When a neutral Sr vacancy (VSr) in In3AuSr3Ge2 (space group P31m) (simulation box of 27 atoms) is calculated with r2SCAN meta-GGA, the electronic DOS in a window of about ±0.4 eV centered on the Fermi energy is 0.346 states/eV per atom. When the (100) surface of Li2ZnSiS4 (space group I-4) (11.1 Å film) is calculated with r2SCAN meta-GGA, the electron affinity χ is 3.2 eV. We ran DFT (PBEsol) on InPd2La3Mg3 (space group P-62m) and found that its bulk elastic modulus is 59 GPa. We ran r²SCAN+D3(BJ)-ATM on a neutral Pd vacancy (VPd) (site 1 of 3) in Al6Pd5 (space group C2/m) (supercell of 33 atoms, under aluminum-rich conditions) and found that its formation enthalpy is 0.6 eV. When the (010) surface of Mg2CdZnS4 (space group Cm) (9.9 Å film) is calculated with HSE06 hybrid DFT, the electron affinity χ is 3.2 eV. We ran DFT-LDA on Sn5Cu4Au2Pd (space group P3m1) and found that its electronic DOS in a window of about ±0.4 eV centered on the Fermi energy is 0.413 states/eV per atom. When Zn replacing Bi (ZnBi) in rhombohedral TaBiBa2O6 (substitution level 1/4) is calculated with r²SCAN+rVV10 (remark: doubtful), the substitution energy E_sub is -0.1 eV. When AlIn2Zr3 (space group P4/mmm) is calculated with DFT (PBEsol), the electronic DOS in a window of about ±0.4 eV centered on the Fermi energy is 0.698 states/eV per atom. We ran r2SCAN meta-GGA on a neutral Pd self-interstitial (Pd_i) in Pd2Te3 (space group R-3m) (supercell of 35 atoms, under palladium-rich conditions) and found that its formation enthalpy is -0.3 eV. We ran HSE06 hybrid DFT on a neutral Sc vacancy (next to 3 In, 10 Sc and 2 Te) in Sc10In3Te3 (space group P-62m) (32-atom cell) and found that its electronic DOS in a window of about ±0.4 eV centered on the Fermi energy is 0.604 states/eV per atom. When a (001) film of Nb (about 14 Å thick, with Ti for the outermost Nb) is calculated with r2SCAN meta-GGA (remark: doubtful), the work function Φ is 3.9 eV. When Ti2Eu2O5 (space group P4/mmm) is calculated with r2SCAN meta-GGA, the calculated band gap E_g is 0.0 eV.